DFT results

formula; space group; system; functional; Bader charge of V (in the lowest state) [e]; magnetic moment of V (in the lowest state) [μB]; relaxation volume (in the lowest state) [Å³]; shortest V-Rh distance (in the lowest state) [Å]; shortest V-Al distance (in the lowest state) [Å]
RhAl; Pm-3m; vacancy-assisted vanadium migration, on the Al sublattice, in a pair with one Al vacancy; r2SCAN meta-GGA; 1.13; 1.80; -4.1; 2.58; 2.94